First-principles data

cyclo[CCH2CHCHCHCHCHCH] adsorbed on θ-phase CuAl2(001) with Al termination; optB88-vdW//rev-vdW-DF2 (remark: the same calculation in rev-vdW-DF2 missed its lab check); ΔE_form (ref. CH4(g) and H2(g)): 8.32 eV
single palladium adatom on the palladium-terminated (10-11) face of Fe2P-structured Pd2Si, unreconstructed, termination with the lowest surface energy; r2SCAN + transition-state theory with r2SCAN vibrations (remark: this method missed its lab check on pure metals' adatoms; the vibrations may not be converged with the k-points; the crystal distorts easily, so it may depend on the cell; may be far off, as the crystal is nearly unstable; the path runs obliquely to this direction); log10 of the defect diffusivity perpendicular to [010] in cm²/s at 300 °C: -11.2; log10 surface mass diffusivity δD [cm³/s], stoichiometric crystal, across [010], 100 °C: -25.3; log10 surface mass diffusivity δD [cm³/s], stoichiometric crystal, across [010], 300 °C: -19.9; log10 surface mass diffusivity δD [cm³/s], stoichiometric crystal, across [010], 400 °C: -18.3
dipolar dissociation (DD) channel e⁻ + IrCl(PF3) → [PF3]⁻ + [IrCl]⁺ + e⁻ (gas phase); r2SCAN-D4//ωB97X-D3(BJ) (remark: not checked against measurements); 0 K thermochemical limit for the reaction: 11.83 eV
the gas-phase dissociative electron attachment e⁻ + MoCl3(NH2) → MoCl3 + NH2⁻; r2SCAN-D4//ωB97X-D3(BJ) (remark: not checked against measurements); 0 K thermochemical limit for the reaction: 2.59 eV
nitrogen vacancy near the SiO2/GaN(1-100) interface, in GaN, 6.2 Å from interface 2, bonded to 4 Ga atoms; HSE06 (remark: one site in one model); net spin magnetic moment in charge state +1: 0.00 Bohr magnetons; shortest Ga–Ga internuclear distance across the vacancy with defect charge q = +1: 3.15 Å
zinc-blende carborundum, K-for-Si substitution (K_Si), defect density 1e20 cm-3, +1 charge state, 2 unpaired spins, electron-phonon scattering not included; r2SCAN + T-matrix and Boltzmann transport (remark: this method missed its lab check on dopants that give free carriers; leaves out scattering by the defect's spin or reorientation; may not be converged in the phonon mesh); lattice thermal conductivity at 300 K with defect scattering from the mass difference only: 434 W m-1 K-1
the aqueous cleavage of the Si-O bond of SiF3-OGe(OH)3 (a cluster model of SiGe's oxide) by HF2⁻, 3 further explicit waters, etchant at 1 mol/L, associative path; ωB97M-V/SMD//B3LYP-D4 (remark: this method missed its lab check); ΔGRC relative to isolated reactants (T = 25 °C): 6.5 kJ/mol; relative free energy ΔG of the adduct IM1 at 25 °C (separated reactants taken as zero): -33.3 kJ/mol; ΔG(TS2) vs. separated reactants (Si–F formation, 4 H transfers, 25 °C): -10.8 kJ/mol; G(INT2, adduct) − G(separated reactants) at 25 °C: -55.4 kJ/mol; G_rel of the 3rd TS (Si-O bond-breaking step, T = 25 °C, zero at isolated reactants): -31.4 kJ/mol; ΔG(separated reactants → product complex) at 25 °C: -56.5 kJ/mol
a-Al2O3 surface at a coverage of 7.2 OH/nm², band of the O-H stretch of hydrogen-bonded OH bonded to three Al (one mode per cell), 1.1 nm² per periodic cell; PBEsol (remark: such values missed their lab check in r2SCAN+rVV10; one small patch, and a learned potential made the glass); vibrational frequency in the harmonic approximation: 1602 cm-1
an isolated pair of neutral Ne and Y atoms, lowest electronic state found, head-on collision, by centre-of-mass energy; scalar-relativistic CCSD(T) (remark: not checked against measurements); classical turning point at 3000 eV: 0.3032 Å
HfO2/nitrided-SiO2 gate stack on Si(001), Si atom (bonded to 1 O at 1.72 Å and 2 Si at 2.44 Å; 0.0 Å from the defect's centre; at the Si/SiO2 interface at the channel's upper face) at a Si dangling bond (backed by two Si and one O) (charge -1; at the Si/SiO2 interface at the channel's upper face) in a stack; HSE06 ΔSCF (remark: atoms' shifts narrowly missed their lab check; one small model of the interface; the frozen core made Si's shifts 12% too large in test molecules); EB(Si 2p, with defect) − EB(Si 2p, same atom without defect): -1.60 eV
LN (space group #161), structure type LiNbO3, shear plane (01-12), shear direction [0-111], other σij = 0; PBEsol (remark: not checked against measurements); γ_eng at τ_peak: 15.8 %
a-InGaZnO (In:Ga:Zn = 2:1:2), Ga atom (bonded to 5 O; 3.64 Å from the defect) at an O vacancy (charge 0; the missing O was bonded to 1 In, 1 Ga and 2 Zn; nearest metals Zn at 1.6 Å, Ga at 1.8 Å, Zn at 1.8 Å, In at 2.9 Å and Zn at 3.4 Å); r2SCAN (remark: such values missed their lab check; a learned potential made the glass); ⁷¹Ga quadrupolar coupling constant C_Q: 9.7 MHz; asymmetry ηQ of the quadrupole coupling tensor: 0.82
amorphous Si3N4 with 4.3 NH2 and 4.3 NH per nm², reaction CoCp(CO)2 → Co(C5H5)(CO)* + CO (CoCp(CO)2 = dicarbonyl(cyclopentadienyl)cobalt), 1.16 nm² cell, gas at 10 Pa; transition-state theory on rev-vdW-DF2//r2SCAN+rVV10 (remark: this method missed its lab check on sticking probabilities; a spin crossing wasn't calculated; its edge-sharing tetrahedra may be unusually reactive; its electronic state is in doubt; one patch of a glass that a learned potential made; the slab has a lower form; with estimated vibrations); log10 of the net turnover frequency in s⁻¹ at 150 °C, neglecting competing reactions: -13.5; log10 of the net turnover frequency in s⁻¹ at 250 °C, neglecting competing reactions: -11.3; log10 of the net turnover frequency in s⁻¹ at 350 °C, neglecting competing reactions: -9.8; log10 of the net turnover frequency in s⁻¹ at 450 °C, neglecting competing reactions: -8.7
gaseous Nb(OEt)5, name: pentaethoxoniobium; ωB97X-D3(BJ); shortest center-to-ligand Nb-O distance: 1.888 Å; max. central atom-ligand distance d(Nb-O): 1.913 Å; smallest oxygen–niobium–oxygen angle: 86 deg; maximum O-Nb-O angle: 171 deg
adsorbate-free Rh(111), C atom (in C4H9S; bonded to 2 H, C and S) of reacted BuSH (split into C4H9S (on Rh) and H (on Rh)), θ = 1.01 nm⁻²; RPBE ΔSCF on r2SCAN+rVV10 geometries (remark: not checked against measurements; other products may be lower); core-level C 1s binding-energy shift (relative to C bonded to 2 H, C and S in gaseous BuSH, after adding the adsorbate-free surface's work function): -1.43 eV
sinoite (disilicon dinitride oxide), Nb-for-Si substitution (Nb_Si), dopant-favourable growth limit, (Δμ_Nb, Δμ_Si) = (-1.63, -1.69) eV with respect to the elements; r2SCAN with HSE06 band edges (remark: an unsure finite-size correction; not checked against measurements); E_f(q = -3, EF = E_VBM): 19.62 eV